Computed values

Task: estimate the HSE06 hybrid DFT result for selenium at the bromine position (SeBr) in IrTe6Br3 (space group R-3c, no. 167) (remark: further charges may be stable).
Answer: transition level ε(0/−1) measured from the VBM 0.54 eV and transition level ε(0/−1) measured down from the CBM 1.13 eV

Task: estimate the HSE06 hybrid DFT result for a dysprosium-on-indium substitution in InAsS3 (space group No. 62) (remark: 4f levels left out).
Answer: transition level ε(+2/0) measured from the VBM 0.32 eV and transition level ε(+2/0) measured down from the CBM 1.34 eV

Q: What does PBE0 give for fluorine at the oxygen position (FO) in A-type La2O3?
A: The transition level ε(+1/−1) measured from the VBM is 5.42 eV.

Task: estimate the r2SCAN meta-GGA result for a complex of tantalum at the zirconium position and aluminum at the zirconium position (TaZr–AlZr) in monoclinic ZrO2 (space group P2_1/c, no. 14) (remark: the host may rearrange around Al_Zr–Ta_Zr(+2)).
Answer: transition level ε(+2/+1) measured from the VBM -0.17 eV